Computed values

According to r²SCAN + Boltzmann transport with a constant mean free path, Ni3N (#182) (r2SCAN structure) (remark: this method missed its lab check; so anisotropic that a polycrystal's value can lie far from the mean) has an apparent carrier concentration from the magnitude of the mean Hall coefficient at 295 K of 1.94 ×10²² cm⁻³ and a 295 K Hall mobility per nm of MFP of 2.20 cm²/(V s).

At the HSE06 ΔSCF on r²SCAN+rVV10 geometries level, a surface Si atom (bonded to 3 N, and to C of the adsorbate; 1.2 Å below the adsorbate-free surface's top heavy atom) beside reacted AlMe2(OiPr) (split into C4H10AlFO (with F from the slab, on F) and CH3 (on Si)) on β-Si3N4(0001) with 6.0 F and 6.0 NH per nm² (coverage 0.67 per nm²) (remark: its lab check passed, but had no case like this; other products may be lower) shows a binding energy Eb of the silicon 2p3/2 level with respect to the vacuum level of the surface without adsorbates (calibrated to one measured line) of 106.52 eV and a Si 2p3/2 CLS relative to the substrate component of -0.34 eV.

According to HSE, the C_O-H_i complex in baddeleyite-type HfO2 (in its lowest form at each charge) (remark: not checked against measurements) has a charge-state -1 relaxation volume, Fermi level pinned to the valence band edge of 6.2 Å^3, a relaxation volume ΔV_rel of the -1 charge state, Fermi energy at the conduction band edge of 6.2 Å^3, a formation energy shift per percent of tensile biaxial (001) strain, q = -1, at EF = EV of -102 meV/% and a dE^f/dε under [100] uniaxial tension, charge state -1, EF = EV of -50 meV/%.

At the LAK on r²SCAN geometries level, an O atom (bonded to 2 In and 2 Zn; 3.16 Å from the defect) at an O vacancy holding one H (charge -1; as H on metal; the missing O was bonded to 3 In; nearest metals In at 1.9 Å, In at 2.0 Å, In at 2.4 Å, In at 2.7 Å and Zn at 4.0 Å) in amorphous ternary oxide containing indium and zinc in a mole ratio of 5 to 1 (remark: such values missed their lab check; a learned potential made the glass; the structure isn't a minimum in HSE06; it may ionize in a larger cell; metals trap two of the electrons, and in HSE06 such forms are almost never as stable as charge +1) shows a C_Q(¹⁷O) of -2.36 MHz.

At the r²SCAN+rVV10 level, a C atom (bonded to 3 H and C) of intact adsorbed acetic acid on bare (110) face of RuAl (coverage 1.00 per nm²) shows a length of the shortest carbon–hydrogen bond of 1.09 Å, a length of the longest carbon–hydrogen bond of 1.10 Å, a bond length d(C-C) of 1.50 Å and a height h above the top non-H atom of the adsorbate-free slab of 3.2 Å.

According to r²SCAN+rVV10, a lone Co atom on free-standing graphene with a divacancy edge-decorated by one H per rim atom (4 rim atoms) (where it lands, in a periodic sheet of 74 atoms) has a WF, atom side of 4.10 eV.

According to r²SCAN+rVV10, a top Co atom (originally bonded to 5 Cl) carrying 1 C2H5 (the surface has 1 Cl fewer) on CoCl2(10-14) (1.49 nm² cell) (remark: another spin state is close in energy; its electronic state is in doubt) has a Bader charge on Co of 1.05 e, a total Bader charge on the ligands of -0.03 e, an outward relaxation of the Co atom of 0.06 Å, a shortest bond distance from the Co atom to the surface of 2.26 Å and a number of remaining Co–surface bonds of 4.

According to LDA + Kubo-Greenwood on PBEsol geometries, randomly placed Pd atoms on Al sites in Pd2Al3 (P-3m1) (6.0 per 100 lattice sites, or 10% of the Al sites, atoms at rest, averaged over directions) (remark: not checked against measurements) has a residual (zero-temperature) resistivity of 42.5 μΩ·cm and a ρ_res/c (c = defect concentration) of 7.1 μΩ cm per % of sites.

According to optB88-vdW//rev-vdW-DF2, the reaction Cu(dmap)2* → Cu(CH3N(CH3)CH2CH(CH2)O)(dmap)* + H* on Al-terminated θ-CuAl2(001) precovered with 1.6 dmap per nm² (1.83 nm² cell, dmap: 1-dimethylamino-2-propoxide) (remark: the same calculation in rev-vdW-DF2 missed its lab check on clean surfaces' barriers; the surface itself rearranges; the layer rearranges into a higher form than its reference, and a lower one may exist; a lower path, on which other bonds change too, may exist; it binds differently on the clean surface) has a ΔETS relative to the clean surface (gas-phase reference for both) of 1.73 eV.

According to LAK on r²SCAN geometries, an O atom (bonded to 3 In and 1 Zn; 2.54 Å from the defect) at an O vacancy (charge 0; the missing O was bonded to 2 In and 2 Zn; nearest metals In at 1.7 Å, Zn at 1.9 Å, In at 2.1 Å, Zn at 2.1 Å and Ga at 3.4 Å) in amorphous InGaZnO4 of low density (5.24 g/cm³) (remark: such values missed their lab check; a learned potential made the glass) has a C_Q(¹⁷O) of 2.18 MHz.

According to rev-vdW-DF2 with HSE06 band edges, a Ru_i center in zinc-blende CdS (#216) (with the pure elements as reservoirs) (remark: a lower state may be missing; not checked against measurements) has a defect formation energy at mid-gap of 3.54 eV and a q minimizing the formation energy E_f(q) at EF = Eg/2 above the VBM of 1 e.

At the r²SCAN+rVV10 level, In-doped layered hexagonal AlN (4.17% of cation sites, layers held flat) (stress-free, one quasi-random Al46In2N48 cell) shows a volume per cation site of 19.80 Å^3 and a c/a lattice parameter ratio of 1.265.

At the r²SCAN+rVV10//rev-vdW-DF2 level, the reaction cyclo[C(C(C)(CH2))CHCHC(CO)CHCH]* → cyclo[C(CC)CHCHC(CO)CHCH]* + CH2* on Ru(10-11) (remark: the same calculation in rev-vdW-DF2 missed its lab check) shows a forward barrier Ea,fwd, referenced to the adsorbed reactant of 1.03 eV.

At the GGA-PBEsol level, Si substituting for Al at the metastable form of the coincidence interface of RuAl(110) with O-terminated α-quartz SiO2(0001) (one solute atom per 1.26 nm², matched at 10:6 surface cells, rotated by 0°, SiO2 strained by 1.1% and -1%) (remark: not checked against measurements; an idealized interface, with no sites tried inside the SiO2; the partner has distorted; the clean interface may be only metastable; the interface was relaxed in a higher electronic state) shows a minimum segregation energy over all sites, relative to a substitutional site in bulk RuAl (negative if bound) of -0.25 eV.

According to r²SCAN+rVV10, H2O adsorbed on fluorinated α-Al2O3(0001), with 5.1 terminal F and 5.1 bridging F per nm² (coverage 0.73 per nm², intact) (remark: a bond of the surface opens) has a d_min(O_ads-Al_surf) of 1.89 Å, a d_min(H···F) for O-H···F hydrogen bonds donated by the adsorbate of 1.64 Å and a largest O-H bond length change upon adsorption of 0.024 Å.

At the transition-state theory with Eckart tunneling on ωB97M-V//ωB97X-D3(BJ) level, the gas-phase abstraction Rh(Me-amd)(CO)2 + H → Rh(CH3NC(CH3)NCH2)(CO)2 + H2 (Me-amd: N,N'-dimethylacetamidinate) (remark: not checked against measurements) shows a base-10 logarithm of the limiting high-pressure rate constant k∞ in cm³ molecule⁻¹ s⁻¹ at 100 °C of -12.9, a base-10 logarithm of the limiting high-pressure rate constant k∞ in cm³ molecule⁻¹ s⁻¹ at 200 °C of -12.5, a base-10 logarithm of the limiting high-pressure rate constant k∞ in cm³ molecule⁻¹ s⁻¹ at 300 °C of -12.2 and a base-10 logarithm of the limiting high-pressure rate constant k∞ in cm³ molecule⁻¹ s⁻¹ at 400 °C of -11.9.